Calculated properties

amorphous InGaZnO4, Zn atom (with a share of the trapped electrons; neighbours O at 1.99, 1.99 and 2.17 Å; nearest metal Ga at 2.43 Å; 4.09 Å from the defect) at interstitial H (charge -1; as a hydroxyl; nearest metals In at 2.5 Å, Ga at 2.6 Å, Ga at 2.7 Å, In at 2.8 Å and Ga at 2.9 Å) / LAK on r2SCAN geometries (remark: such values missed their lab check; a learned potential made the glass; metals trap two of the electrons, and in HSE06 such forms are almost never as stable as charge +1) / ⁶⁷Zn C_Q: 27.3 MHz / EFG asymmetry parameter η: 0.65
amorphous indium gallium zinc oxide with an atomic ratio of In:Ga:Zn = 2:2:1, Zn atom (bonded to 5 O; 2.51 Å from the defect) at interstitial H (charge -1; as a hydroxyl; nearest metals Zn at 2.5 Å, In at 2.6 Å, In at 2.6 Å, Zn at 2.9 Å and Ga at 3.0 Å) / DFT-r2SCAN (remark: such values missed their lab check; a learned potential made the glass; metals trap two of the electrons, and in HSE06 such forms are almost never as stable as charge +1; includes a lasting rearrangement of the glass) / ⁶⁷Zn C_Q: 12.3 MHz / EFG asymmetry parameter η: 0.40
amorphous In-Zn-O with In:Zn = 2:1, Zn atom (bonded to 5 O; 2.64 Å from the defect) at interstitial H (charge +1; as a hydroxyl; nearest metals Zn at 2.3 Å, In at 2.6 Å, In at 2.6 Å, Zn at 2.6 Å and In at 2.9 Å) / LAK on r2SCAN geometries (remark: such values missed their lab check; a learned potential made the glass; the sign means little, as η is near 1) / ⁶⁷Zn C_Q: 4.5 MHz
amorphous indium gallium zinc oxide with an atomic ratio of In:Ga:Zn = 5:1:6, Zn atom (bonded to 5 O; to 4 O without the defect; 2.34 Å from the defect) at an O vacancy holding two H (charge +2; as one H on metal and a hydroxyl; the missing O was bonded to 1 In and 3 Zn; nearest metals Zn at 1.8 Å, In at 2.0 Å, Zn at 2.4 Å, Zn at 2.4 Å and In at 3.6 Å) / LAK on r2SCAN geometries (remark: such values missed their lab check; a learned potential made the glass; includes a lasting rearrangement of the glass) / ⁶⁷Zn C_Q: 16.1 MHz